First-principles data

crystal & symmetry & case & theory & remark & result \\
\hline
Ga$_{2}$AlBN$_{4}$ & P3m1 & - & vdW-DF3-opt1 & - & enthalpy of formation -0.81 eV per atom \\
fluorite-type gold dialuminide & - & -1.2% isotropic strain within the (001) plane & GGA-PBEsol & - & lowest zone-center optical phonon frequency (negative if imaginary) 230.7 cm^-1 \\
VZrCN & R3m & - & GGA-PBEsol & - & Debye temperature derived from elastic moduli 787.1 K \\
CaMg$_{2}$Se$_{3}$ & Immm & using the CaMg$_{2}$S$_{3}$ cell parameters & r²SCAN & - & ⟨d$_{NN}$⟩ 2.624 Å; avg. NN distance at the Se site (6 neighbors) 2.692 Å \\
AgNb$_{3}$O$_{8}$ & C2/c & - & GGA-PBEsol & - & transverse sound velocity v$_{t}$ of the polycrystalline aggregate 2.731 km/s; Debye temperature derived from elastic moduli 395.4 K \\
ScCd3AlO6 & R3m & - & HSE & without LO-TO splitting & top zone-centre optical mode 729 cm^-1 \\
Zr2Au4ZnAl & P-3m1 & - & HSE & - & density of electronic states g(E) within roughly 0.2 eV on either side of the Fermi level 0.289 states/eV per atom \\
CuPSe & Pmn2$_{1}$ & - & GGA-PBEsol & - & volume per atom 17.0 Å³ per atom \\